First-principles data

Calculations on TiSnPtSe6 (#149) with vdW-DF2 (remark: doubtful: the cell and its end members may not have kept one structure) yield a mixing enthalpy with respect to P-31m Sn2PtSe6 and P-31m Ti2PtSe6 of 43.86 meV per atom.